The (11-20) face of NiAs-type aluminum phosphide was studied in DFT (r2SCAN), where its surface formation energy equals 0.78 J/m^2.
Within hybrid DFT (HSE06), alpha-cobalt pyrophosphate is found to have a calculated E_g (direct) of 4.70 eV, a ρ of 3.97 g/cm³ and an energy relative to competing phases of 0 meV/atom.
Within RPBE, the (100) surface of ZnRuO4 (I-4) (slab: large) (remark: relaxed again to a volume 13% larger than its try's) is found to have an adsorption energy of atomic hydrogen at the GGA-RPBE level of -0.429 eV.
MgTiTeO₆ (No. 102) was studied in r2SCAN+U, where its ρ equals 5.05 g/cm³ and its energy relative to competing phases equals -20 meV/atom.
Within r2SCAN+U, the (201) surface of Zr9VO20 (P1) is found to have a surface formation energy of 1.18 J/m^2.
Within r2SCAN+U (on a learned potential's structures, which DFT didn't relax again where its forces were small, with any size correction from that potential's own relaxations), alpha-cobalt metavanadate is found to have an E_m (Cu_i, lowest-barrier path) of 0.54 eV.
Experiment gives SiO2 (amorphous) a mean surface energy of 0.27 J/m² (surface enthalpy). Within DFT (r2SCAN), the (100) surface of stishovite (SiO2) (P42/mnm) is found to have a surface formation energy of 1.34 J/m^2.
Within r2SCAN+rVV10, a neutral Ga monovacancy in Ga₂SeS (No. 164) (Ga-rich conditions) is found to have a formation enthalpy of 2.71 eV.
Within DFT (r2SCAN), the (100) face of Zr₅Al₃ (No. 140) is found to have a surface formation energy of 1.98 J/m^2.
Within r2SCAN+rVV10, BaGaAlSe4 (P4/nbm) is found to have a smallest principal effective mass of holes of 0.99 m_0, a m_h* along the heaviest direction of 1.20 m_0, a magnitude of the exchange splitting of the valence band edge of 0.00 eV and a splitting between the top two valence bands at the VBM of 0.00 eV.
BaRuGa₃ (No. 63) was studied in DFT (r2SCAN), where its calculated bandgap equals 0.00 eV.
Within HSE06 with spin-orbit coupling where it matters, averaged at 300 K, over all directions, Ag₂BeSnS₄ (No. 82) is found to have an avg. m_h* at the HSE06 level of 1.21 m_0.
Within hybrid DFT (HSE06), Gd₃N₂Se (No. 164) is found to have a calculated bandgap of 0.00 eV.
Within r2SCAN+rVV10, Cu₂CdSnTe₂Se₂ (No. 5) is found to have a modulus of rigidity of 21 GPa and a Young's modulus E of 56 GPa.
The (113) surface of Ta2Si (Fddd) was studied in DFT (r2SCAN), where its surface formation energy equals 2.93 J/m^2.
Within DFT (r2SCAN), BaCoO₂ (No. 63) is found to have a bulk modulus of 81 GPa.